CaLu2CF4 [R-3m] by DFT (r2SCAN) → mean surface energy of the equilibrium shape 0.58 J/m², share of the equilibrium shape on its main form of face 52 %, flatness of the equilibrium shape 2.38, elongation of the equilibrium shape 1, sphericity of the equilibrium shape 0.75, formation energy of a 5 nm particle -3.160 eV per atom
rhombohedral Ra3AcRhO6 [R-3c] by DFT (r2SCAN) → mean surface energy of the equilibrium shape 0.79 J/m², share of the equilibrium shape on its main form of face 49 %, flatness of the equilibrium shape 1, elongation of the equilibrium shape 1.71, sphericity of the equilibrium shape 0.91, formation energy of a 5 nm particle -2.393 eV per atom
LiTm2AsS2 [P63/mmc] by DFT (r2SCAN) → mean surface energy of the equilibrium shape 0.63 J/m², share of the equilibrium shape on its main form of face 52 %, flatness of the equilibrium shape 2.18, elongation of the equilibrium shape 1, sphericity of the equilibrium shape 0.82, formation energy of a 5 nm particle -1.854 eV per atom
hexagonal NbAlB4 [P6/mmm] by DFT (r2SCAN) → mean surface energy of the equilibrium shape 2.13 J/m², flatness of the equilibrium shape 1.66, elongation of the equilibrium shape 1, sphericity of the equilibrium shape 0.90, formation energy of a 5 nm particle -0.253 eV per atom
trigonal Ti4Cd5N3 [P-3m1] by DFT (r2SCAN) → mean surface energy of the equilibrium shape 0.56 J/m², share of the equilibrium shape on its main form of face 67 %, flatness of the equilibrium shape 3.96, elongation of the equilibrium shape 1, sphericity of the equilibrium shape 0.65, formation energy of a 5 nm particle -0.910 eV per atom
monoclinic hafnium(IV) nitride [P21/m] by DFT (r2SCAN) → mean surface energy of the equilibrium shape 1.34 J/m², share of the equilibrium shape on its main form of face 30 %, flatness of the equilibrium shape 1.63, elongation of the equilibrium shape 1.05, sphericity of the equilibrium shape 0.84, formation energy of a 5 nm particle -1.643 eV per atom
GaAlF6 [R-3] by DFT (r2SCAN) → mean surface energy of the equilibrium shape 0.99 J/m², share of the equilibrium shape on its main form of face 36 %, flatness of the equilibrium shape 1, elongation of the equilibrium shape 1.01, sphericity of the equilibrium shape 0.95, formation energy of a 5 nm particle -3.295 eV per atom
hexagonal Ca2PtGaC6 [P-6m2] by DFT (r2SCAN) → mean surface energy of the equilibrium shape 0.92 J/m², share of the equilibrium shape on its main form of face 55 %, flatness of the equilibrium shape 4.36, elongation of the equilibrium shape 1, formation energy of a 5 nm particle -0.252 eV per atom
Re2Pd2Ag [P-3m1], face: (0 0 1) by DFT (r2SCAN) → mean surface energy of the equilibrium shape 1.67 J/m², share of the equilibrium shape on its main form of face 42 %, flatness of the equilibrium shape 1.61, elongation of the equilibrium shape 1, formation energy of a 5 nm particle 0.204 eV per atom, share of the equilibrium shape on {0001} 42 %
rhombohedral Y3CNF2 [R-3m] by DFT (r2SCAN) → mean surface energy of the equilibrium shape 0.58 J/m², share of the equilibrium shape on its main form of face 60 %, flatness of the equilibrium shape 3.45, elongation of the equilibrium shape 1, formation energy of a 5 nm particle -2.357 eV per atom
Na3La2Th [P-3m1], face: (0 0 1) by DFT (r2SCAN) → mean surface energy of the equilibrium shape 0.39 J/m², share of the equilibrium shape on its main form of face 49 %, flatness of the equilibrium shape 2.23, elongation of the equilibrium shape 1, sphericity of the equilibrium shape 0.81, formation energy of a 5 nm particle 0.161 eV per atom
hexagonal SnTaS2 [P63/mmc] by DFT (r2SCAN) → mean surface energy of the equilibrium shape 0.68 J/m², share of the equilibrium shape on its main form of face 48 %, flatness of the equilibrium shape 2.13, elongation of the equilibrium shape 1, sphericity of the equilibrium shape 0.84, formation energy of a 5 nm particle -0.818 eV per atom